The Si_Al–V_O pair in theta-Al2O3 (charge state 0, S = 1/2, at the Al site coordinated by 4 O (mean bond length 1.77 Å) and the O site coordinated by 3 Al (mean bond length 1.79 Å), approximately C1 symmetry) was studied in DFT-HSE06, where its net unpaired spin on all aluminum atoms combined equals 0.54 electrons, its net unpaired spin on all oxygen atoms combined equals 0.31 electrons and its net unpaired spin on all silicon atoms combined equals 0.15 electrons.
Within r²SCAN on HSE06 geometries, the Be_Al–Ca_Al pair in AlN (charge state -1, total spin 1/2, approximate point group C1) is found to have a net unpaired spin on all aluminum atoms combined of 0.01 electrons, a net unpaired spin on all beryllium atoms combined of -0.01 electrons, a net unpaired spin on all calcium atoms combined of 0.05 electrons and a net unpaired spin on all nitrogen atoms combined of 0.95 electrons.